Computed values

r2SCAN+rVV10 run on LiDyS2 (lithium dysprosium sulfide) in R-3m finished: enthalpy of formation = -2.1 eV per atom
r²SCAN run on HfVF6 (hafnium vanadium fluoride) in Fm-3m finished: enthalpy of formation = -3.7 eV per atom
r²SCAN run on GdAl2Si2C4 in P-3m1 finished: enthalpy of formation = -0.2 eV per atom
r²SCAN run on Y2ZrO5 (yttrium zirconium oxide) in C2/c finished: enthalpy of formation = -3.8 eV per atom
r²SCAN run on Ti3PdPt2Sn3 in P3m1 finished: enthalpy of formation = -0.8 eV per atom
r²SCAN run on LuCu2Al intermetallic in R-3m finished: enthalpy of formation = -0.4 eV per atom
r²SCAN run on HfZr3C3N in R3m finished: enthalpy of formation = -1.3 eV per atom
HSE run on Sm3Fe4ThO12 (samarium iron thorium oxide) in P1 finished: enthalpy of formation = -2.8 eV per atom
r2SCAN+U run on NiCoMnF6 (nickel cobalt manganese fluoride) in P-31c finished: enthalpy of formation = -2.5 eV per atom
r2SCAN+rVV10 run on WSe3Br6 in R-3 finished: enthalpy of formation = -0.4 eV per atom
rev-vdW-DF2 run on Si2BrF7 in Cm finished: enthalpy of formation = -2.9 eV per atom
r2SCAN+rVV10 run on W3O4Cl8 in P1 finished: enthalpy of formation = -1.6 eV per atom
GGA-PBE run on BeCN2 in Pna21 finished: enthalpy of formation = -0.4 eV per atom
r²SCAN run on CsLuCd3S5 (cesium lutetium cadmium sulfide) in R3m finished: enthalpy of formation = -1.3 eV per atom
GGA-PBE run on 3C-GaP finished: enthalpy of formation = -0.4 eV per atom [lab value: formation enthalpy -24 kcal/mol (298 K)]
GGA-PBE run on Ba2YbF6 (barium ytterbium fluoride) in P-3m1 finished: enthalpy of formation = -3.7 eV per atom